Relaxed structures from a DFT study of interstitial Zn at the 90° Shockley partial in Si (Fd-3m)

They can include metastable forms and reference structures, such as a clean host or a free molecule. Learned potentials proposed many of the starting structures, and made any amorphous part.

The defect in the dipole's cell (Si576Zn, charge -2), relaxed in r2SCAN:
577
Lattice="18.8433 -18.9121 -0.0004 21.0148 18.9121 -0.0003 0 0 15.3992" pbc="T T T"
Si 16.474 -12.981 0.03
Si 23.091 -12.991 0.041
Si 18.685 -12.197 0.029
Si 25.262 -12.153 0.038
Si 11.932 -9.843 0.021
Si 7.477 -6.658 0.043
Si 9.703 -5.787 0.041
Si 30.759 3.399 0.034
Si 30.735 5.809 0.027
Si 32.963 6.674 0.032
Si 26.27 9.035 0.009
Si 28.499 9.857 0.024
Si 15.166 12.18 0.019
Si 21.758 12.207 0.027
Si 17.347 12.997 0.021
Si 23.975 12.993 0.039
Si 21.021 -16.153 0.085
Si 16.588 -15.339 0.061
Si 9.693 -3.373 0.063
Si 31.799 -2.91 0.072
Si 5.072 -2.751 0.096
Si 38.019 -0.39 0.115
Si 35.794 0.421 0.124
Si 35.399 2.771 0.058
Si 8.657 2.9 0.127
Si 4.352 3.569 0.093
Si 17.254 15.346 0.058
Si 23.877 15.353 0.075
Si 19.433 16.157 0.067
Si 4.75 -0.394 0.242
Si 2.498 0.401 0.161
Si 31.441 -0.623 0.417
Si 9.097 0.62 0.526
Si 29.242 -0.608 1.419
Si 11.361 0.627 1.436
Si 15.732 -0.4 1.698
Si 24.663 0.398 1.738
Si 13.138 -3.476 1.824
Si 19.863 -3.543 1.834
Si 26.398 -3.547 1.843
Si 28.629 -2.848 1.816
Si 15.43 -2.743 1.825
Si 22.093 -2.742 1.832
Si 22.394 -0.39 1.783
Si 17.983 0.396 1.766
Si 18.296 2.743 1.823
Si 11.786 2.91 1.787
Si 20.532 3.55 1.841
Si 14.001 3.597 1.807
Si 14.061 5.938 1.846
Si 15.298 -9.827 1.92
Si 21.944 -9.841 1.92
Si 28.52 -9.784 1.873
Si 17.525 -9.051 1.913
Si 10.818 -9.02 1.949
Si 24.141 -9.029 1.912
Si 30.725 -6.751 1.877
Si 17.542 -6.691 1.876
Si 24.15 -6.683 1.88
Si 13.076 -5.854 1.876
Si 19.769 -5.902 1.872
Si 26.357 -5.894 1.862
Si 25.017 2.729 1.866
Si 27.35 3.409 1.88
Si 27.378 5.815 1.909
Si 20.645 5.907 1.873
Si 29.619 6.638 1.948
Si 16.268 6.708 1.867
Si 22.879 6.695 1.886
Si 9.693 6.809 1.866
Si 29.616 9.037 1.948
Si 16.284 9.054 1.902
Si 22.909 9.058 1.917
Si 11.9 9.837 1.875
Si 25.141 9.838 1.93
Si 18.483 9.854 1.912
Si 18.443 12.208 1.946
Si 17.714 -16.14 1.999
Si 19.909 -15.348 2.003
Si 13.124 -12.987 1.957
Si 19.796 -12.992 1.963
Si 15.344 -12.194 1.95
Si 21.992 -12.195 1.96
Si 10.824 -6.62 1.953
Si 32.915 -5.963 1.953
Si 6.322 -5.888 1.974
Si 32.86 -3.63 2.005
Si 6.249 -3.515 2.01
Si 35.008 -2.764 1.988
Si 8.467 -2.648 2.024
Si 32.036 2.708 1.964
Si 5.449 2.769 2.03
Si 34.241 3.559 1.974
Si 7.577 3.665 2.039
Si 7.515 5.998 1.969
Si 25.113 12.211 1.96
Si 20.643 13.001 1.956
Si 20.541 15.357 1.993
Si 22.74 16.149 2.006
Si 1.436 -0.4 2.081
Si 34.808 -0.399 2.066
Si 32.614 0.391 2.142
Si 39.052 0.413 2.058
Si 5.813 0.42 2.195
Si 8.091 -0.31 2.384
Si 12.376 -0.305 3.429
Si 14.664 0.405 3.6
Si 29.389 0.41 3.577
Si 12.02 -2.647 3.742
Si 25.344 -0.543 3.74
Si 19.053 -0.405 3.694
Si 21.294 0.407 3.706
Si 15.009 2.748 3.724
Si 10.784 3.76 3.737
Si 18.622 -9.855 3.846
Si 25.226 -9.813 3.843
Si 20.83 -9.073 3.841
Si 14.181 -9.03 3.843
Si 27.422 -9.027 3.799
Si 14.194 -6.658 3.807
Si 20.829 -6.727 3.806
Si 27.415 -6.7 3.789
Si 29.629 -5.988 3.792
Si 16.44 -5.899 3.798
Si 23.032 -5.948 3.803
Si 29.621 -3.665 3.774
Si 23.071 -3.618 3.77
Si 16.531 -3.541 3.756
Si 25.257 -2.856 3.764
Si 18.782 -2.753 3.76
Si 28.642 2.687 3.78
Si 21.618 2.752 3.761
Si 17.232 3.539 3.751
Si 23.881 3.538 3.771
Si 17.335 5.897 3.787
Si 23.988 5.899 3.804
Si 10.787 6.067 3.777
Si 13.006 6.747 3.775
Si 19.551 6.698 3.8
Si 26.244 6.656 3.814
Si 26.269 9.041 3.848
Si 13.002 9.07 3.794
Si 19.578 9.057 3.833
Si 15.2 9.846 3.831
Si 21.794 9.848 3.844
Si 21.02 -16.152 3.939
Si 16.575 -15.346 3.919
Si 16.464 -12.989 3.885
Si 23.091 -12.988 3.892
Si 18.675 -12.209 3.883
Si 25.263 -12.149 3.888
Si 11.951 -9.816 3.873
Si 7.478 -6.66 3.894
Si 9.704 -5.789 3.891
Si 9.695 -3.373 3.913
Si 31.747 -2.784 3.898
Si 5.072 -2.75 3.947
Si 35.383 2.77 3.923
Si 30.873 3.505 3.889
Si 4.352 3.57 3.944
Si 30.793 5.88 3.877
Si 33.005 6.716 3.884
Si 28.5 9.854 3.875
Si 15.163 12.182 3.872
Si 21.759 12.208 3.877
Si 17.342 13.005 3.875
Si 23.975 12.993 3.888
Si 17.247 15.358 3.918
Si 23.877 15.354 3.927
Si 19.428 16.162 3.924
Si 37.998 -0.387 3.993
Si 2.494 0.402 4.021
Si 35.762 0.42 4.021
Si 8.657 2.899 3.976
Si 4.748 -0.393 4.096
Si 31.56 -0.41 4.065
Si 9.099 0.62 4.375
Zn 27.422 -0.47 4.601
Si 11.363 0.626 5.285
Si 15.736 -0.4 5.55
Si 17.986 0.394 5.618
Si 11.787 2.91 5.636
Si 28.519 -9.786 5.72
Si 30.725 -6.764 5.712
Si 17.532 -6.7 5.732
Si 24.132 -6.703 5.734
Si 13.076 -5.855 5.728
Si 19.756 -5.913 5.729
Si 26.339 -5.929 5.717
Si 19.842 -3.557 5.7
Si 26.364 -3.592 5.691
Si 13.139 -3.477 5.675
Si 28.589 -2.879 5.703
Si 22.062 -2.754 5.698
Si 15.431 -2.743 5.676
Si 22.235 -0.396 5.686
Si 24.436 0.395 5.659
Si 18.296 2.739 5.673
Si 24.976 2.711 5.679
Si 27.315 3.416 5.666
Si 20.532 3.547 5.688
Si 14.003 3.596 5.656
Si 27.364 5.819 5.718
Si 14.063 5.936 5.695
Si 20.645 5.905 5.72
Si 16.269 6.707 5.716
Si 22.878 6.695 5.73
Si 9.693 6.807 5.713
Si 11.902 9.828 5.714
Si 13.112 -13.002 5.819
Si 19.791 -12.997 5.815
Si 15.333 -12.204 5.808
Si 21.987 -12.202 5.812
Si 21.936 -9.85 5.772
Si 15.291 -9.837 5.775
Si 17.517 -9.059 5.768
Si 10.815 -9.023 5.801
Si 24.132 -9.043 5.766
Si 10.824 -6.622 5.806
Si 6.323 -5.889 5.823
Si 32.896 -5.929 5.781
Si 32.823 -3.581 5.82
Si 34.98 -2.742 5.84
Si 34.217 3.542 5.848
Si 7.515 5.997 5.819
Si 29.612 6.628 5.794
Si 29.615 9.03 5.8
Si 16.283 9.053 5.75
Si 22.909 9.058 5.763
Si 25.141 9.839 5.773
Si 18.483 9.855 5.76
Si 18.441 12.21 5.796
Si 25.114 12.211 5.807
Si 20.642 13.001 5.806
Si 20.538 15.357 5.845
Si 17.708 -16.143 5.855
Si 19.903 -15.352 5.857
Si 6.25 -3.516 5.86
Si 8.469 -2.648 5.873
Si 29.355 -0.644 5.931
Si 1.426 -0.402 5.941
Si 34.665 -0.386 5.942
Si 39.037 0.409 5.929
Si 32.002 2.701 5.855
Si 5.45 2.769 5.88
Si 7.577 3.665 5.888
Si 22.737 16.148 5.858
Si 5.815 0.42 6.045
Si 32.394 0.355 6.1
Si 8.094 -0.309 6.234
Si 12.378 -0.306 7.279
Si 27.781 0.346 7.4
Si 25.545 -0.407 7.542
Si 14.667 0.404 7.453
Si 27.398 -6.737 7.641
Si 29.621 -6.074 7.641
Si 29.605 -3.777 7.625
Si 16.519 -3.549 7.613
Si 23.137 -3.546 7.624
Si 18.765 -2.758 7.622
Si 25.351 -2.757 7.615
Si 12.02 -2.648 7.592
Si 19.007 -0.406 7.577
Si 21.224 0.417 7.612
Si 15.011 2.747 7.574
Si 28.371 2.652 7.631
Si 21.611 2.754 7.614
Si 17.233 3.537 7.601
Si 23.879 3.54 7.609
Si 10.786 3.761 7.586
Si 17.337 5.895 7.636
Si 23.986 5.901 7.649
Si 10.788 6.068 7.625
Si 13.008 6.748 7.623
Si 19.552 6.697 7.648
Si 26.243 6.654 7.65
Si 13.001 9.071 7.64
Si 16.463 -12.991 7.739
Si 23.087 -12.996 7.743
Si 18.675 -12.206 7.735
Si 25.258 -12.162 7.739
Si 11.925 -9.855 7.724
Si 18.629 -9.848 7.698
Si 25.216 -9.83 7.695
Si 14.159 -9.054 7.695
Si 20.84 -9.056 7.693
Si 27.412 -9.055 7.651
Si 7.478 -6.66 7.743
Si 14.181 -6.675 7.659
Si 20.852 -6.701 7.658
Si 16.427 -5.909 7.652
Si 23.062 -5.898 7.654
Si 9.704 -5.789 7.742
Si 30.722 3.366 7.744
Si 30.717 5.784 7.732
Si 32.947 6.658 7.735
Si 26.267 9.038 7.689
Si 19.579 9.056 7.68
Si 21.795 9.846 7.692
Si 15.195 9.859 7.671
Si 28.498 9.854 7.723
Si 15.152 12.201 7.703
Si 21.759 12.207 7.726
Si 17.336 13.009 7.721
Si 23.975 12.992 7.737
Si 21.018 -16.156 7.789
Si 16.57 -15.35 7.774
Si 9.696 -3.373 7.763
Si 31.721 -2.853 7.758
Si 5.073 -2.751 7.797
Si 37.946 -0.394 7.849
Si 35.376 2.761 7.783
Si 8.659 2.9 7.825
Si 4.349 3.565 7.795
Si 17.232 15.362 7.761
Si 23.877 15.353 7.776
Si 19.415 16.16 7.773
Si 4.75 -0.394 7.946
Si 2.495 0.399 7.872
Si 35.686 0.403 7.886
Si 31.212 -0.565 8.008
Si 9.103 0.621 8.224
Si 11.366 0.628 9.133
Si 28.962 -0.588 9.172
Si 15.719 -0.402 9.414
Si 19.858 -3.551 9.547
Si 26.391 -3.587 9.536
Si 13.134 -3.481 9.528
Si 28.603 -2.886 9.51
Si 15.423 -2.746 9.531
Si 22.084 -2.739 9.546
Si 22.327 -0.388 9.511
Si 17.963 0.398 9.494
Si 24.559 0.417 9.491
Si 18.295 2.742 9.527
Si 24.956 2.751 9.547
Si 11.789 2.911 9.486
Si 14.005 3.598 9.506
Si 20.53 3.553 9.542
Si 14.063 5.938 9.544
Si 15.285 -9.847 9.623
Si 21.939 -9.848 9.621
Si 28.519 -9.796 9.572
Si 17.513 -9.062 9.617
Si 10.81 -9.029 9.65
Si 24.133 -9.039 9.615
Si 30.729 -6.79 9.57
Si 17.536 -6.701 9.581
Si 24.139 -6.696 9.581
Si 32.899 -5.954 9.636
Si 13.071 -5.859 9.579
Si 19.762 -5.907 9.578
Si 26.344 -5.925 9.562
Si 27.256 3.492 9.551
Si 20.645 5.908 9.572
Si 27.339 5.864 9.588
Si 29.596 6.623 9.647
Si 16.269 6.71 9.561
Si 22.879 6.696 9.58
Si 9.693 6.8 9.564
Si 29.611 9.026 9.649
Si 16.282 9.057 9.59
Si 22.91 9.057 9.612
Si 11.904 9.808 9.571
Si 25.142 9.836 9.62
Si 18.483 9.854 9.607
Si 18.439 12.209 9.64
Si 17.708 -16.146 9.703
Si 19.904 -15.352 9.706
Si 13.089 -13.026 9.664
Si 19.792 -12.997 9.665
Si 15.315 -12.217 9.655
Si 21.988 -12.201 9.662
Si 10.821 -6.627 9.654
Si 6.323 -5.889 9.672
Si 32.825 -3.615 9.676
Si 6.251 -3.516 9.708
Si 34.971 -2.753 9.692
Si 8.469 -2.649 9.722
Si 31.951 2.644 9.692
Si 5.451 2.766 9.729
Si 34.175 3.514 9.689
Si 7.578 3.662 9.737
Si 7.515 5.992 9.669
Si 25.115 12.209 9.655
Si 20.641 12.999 9.654
Si 20.536 15.355 9.69
Si 22.735 16.144 9.706
Si 1.419 -0.406 9.784
Si 34.581 -0.409 9.817
Si 39.025 0.404 9.766
Si 32.264 0.283 9.934
Si 5.822 0.419 9.892
Si 8.098 -0.31 10.082
Si 12.369 -0.304 11.132
Si 27.971 0.316 11.177
Si 14.654 0.409 11.309
Si 29.625 -3.74 11.447
Si 12.016 -2.647 11.443
Si 19.052 -0.405 11.419
Si 25.689 -0.392 11.355
Si 21.293 0.413 11.443
Si 15.01 2.751 11.427
Si 10.784 3.759 11.437
Si 18.631 -9.846 11.545
Si 25.222 -9.823 11.542
Si 14.16 -9.053 11.543
Si 20.844 -9.05 11.54
Si 27.418 -9.047 11.499
Si 14.184 -6.674 11.507
Si 20.862 -6.693 11.506
Si 27.409 -6.727 11.486
Si 29.628 -6.046 11.478
Si 16.431 -5.908 11.5
Si 23.074 -5.886 11.501
Si 16.526 -3.547 11.46
Si 23.164 -3.531 11.469
Si 18.778 -2.753 11.468
Si 25.383 -2.738 11.452
Si 28.385 2.651 11.457
Si 21.612 2.759 11.468
Si 17.234 3.544 11.453
Si 23.867 3.554 11.479
Si 17.335 5.902 11.486
Si 23.98 5.912 11.508
Si 10.788 6.065 11.478
Si 13.008 6.742 11.477
Si 19.553 6.699 11.501
Si 26.23 6.68 11.517
Si 13.003 9.062 11.497
Si 19.579 9.056 11.53
Si 26.262 9.056 11.549
Si 15.2 9.842 11.521
Si 21.797 9.844 11.543
Si 21.024 -16.154 11.635
Si 16.563 -15.352 11.616
Si 16.46 -12.993 11.583
Si 23.091 -12.992 11.591
Si 18.674 -12.204 11.582
Si 25.262 -12.156 11.588
Si 11.925 -9.855 11.572
Si 7.477 -6.659 11.592
Si 9.702 -5.789 11.59
Si 9.694 -3.374 11.613
Si 31.759 -2.881 11.634
Si 5.073 -2.753 11.644
Si 35.365 2.755 11.619
Si 30.725 3.372 11.587
Si 4.354 3.568 11.642
Si 30.719 5.789 11.58
Si 32.947 6.66 11.583
Si 28.498 9.856 11.574
Si 15.162 12.177 11.552
Si 21.76 12.204 11.574
Si 17.339 13.003 11.57
Si 23.977 12.986 11.587
Si 23.879 15.348 11.623
Si 17.238 15.355 11.607
Si 19.418 16.158 11.619
Si 37.946 -0.396 11.688
Si 2.505 0.4 11.707
Si 35.68 0.396 11.715
Si 8.657 2.899 11.676
Si 4.755 -0.395 11.789
Si 31.299 -0.601 11.985
Si 9.097 0.62 12.076
Si 29.053 -0.607 13
Si 11.357 0.628 12.987
Si 15.731 -0.399 13.255
Si 17.982 0.398 13.328
Si 24.661 0.41 13.315
Si 11.786 2.91 13.337
Si 28.518 -9.791 13.423
Si 30.727 -6.774 13.415
Si 17.543 -6.695 13.428
Si 24.15 -6.688 13.428
Si 13.073 -5.856 13.426
Si 19.771 -5.901 13.426
Si 26.356 -5.915 13.408
Si 26.414 -3.576 13.377
Si 13.136 -3.477 13.374
Si 19.871 -3.544 13.393
Si 28.633 -2.889 13.355
Si 15.427 -2.743 13.375
Si 22.102 -2.733 13.39
Si 22.395 -0.387 13.351
Si 18.298 2.744 13.378
Si 24.982 2.752 13.394
Si 27.278 3.489 13.391
Si 14.001 3.599 13.359
Si 20.537 3.55 13.399
Si 14.061 5.939 13.399
Si 20.646 5.908 13.426
Si 27.348 5.863 13.436
Si 16.268 6.71 13.415
Si 22.879 6.695 13.441
Si 9.693 6.804 13.415
Si 16.283 9.056 13.447
Si 11.902 9.82 13.419
Si 17.717 -16.142 13.541
Si 19.91 -15.348 13.549
Si 13.099 -13.014 13.51
Si 19.797 -12.992 13.51
Si 15.324 -12.209 13.502
Si 21.992 -12.196 13.509
Si 15.29 -9.84 13.471
Si 21.945 -9.842 13.469
Si 17.519 -9.056 13.465
Si 10.812 -9.024 13.498
Si 24.139 -9.032 13.462
Si 10.822 -6.623 13.503
Si 32.915 -5.986 13.488
Si 6.321 -5.889 13.522
Si 32.862 -3.66 13.532
Si 34.992 -2.763 13.544
Si 31.973 2.662 13.537
Si 34.195 3.527 13.533
Si 7.515 5.995 13.519
Si 29.603 6.632 13.495
Si 29.613 9.033 13.498
Si 22.909 9.058 13.469
Si 25.142 9.835 13.485
Si 18.484 9.852 13.458
Si 18.443 12.205 13.489
Si 25.114 12.208 13.512
Si 20.644 12.997 13.502
Si 20.541 15.352 13.536
Si 6.249 -3.516 13.559
Si 8.467 -2.649 13.572
Si 1.44 -0.404 13.618
Si 39.059 0.411 13.587
Si 5.45 2.768 13.579
Si 7.578 3.663 13.588
Si 22.74 16.144 13.551
Si 34.645 -0.411 13.673
Si 5.815 0.419 13.742
Si 32.365 0.319 13.822
Si 8.092 -0.31 13.934
Si 12.371 -0.305 14.979
Si 28.085 0.333 15.034
Si 25.774 -0.399 15.205
Si 14.659 0.405 15.152
Si 27.411 -6.714 15.34
Si 29.632 -6.031 15.333
Si 16.434 -5.903 15.346
Si 23.082 -5.882 15.348
Si 29.638 -3.723 15.311
Si 16.527 -3.543 15.304
Si 23.174 -3.527 15.314
Si 18.778 -2.751 15.307
Si 25.4 -2.735 15.295
Si 12.017 -2.647 15.291
Si 19.061 -0.402 15.253
Si 21.309 0.408 15.271
Si 15.008 2.748 15.274
Si 28.43 2.669 15.297
Si 21.629 2.753 15.323
Si 17.229 3.542 15.302
Si 23.9 3.536 15.339
Si 10.784 3.761 15.287
Si 17.334 5.9 15.337
Si 10.787 6.068 15.328
Si 13.005 6.752 15.328
Si 12.999 9.077 15.35
Si 18.638 -9.839 15.393
Si 25.224 -9.819 15.392
Si 14.166 -9.045 15.391
Si 20.85 -9.045 15.389
Si 27.419 -9.037 15.351
Si 14.186 -6.668 15.355
Si 20.869 -6.688 15.354
Si 23.992 5.899 15.363
Si 26.25 6.647 15.384
Si 19.55 6.699 15.351
Si 19.578 9.057 15.382
Si 15.2 9.844 15.38
Si 21.794 9.848 15.395
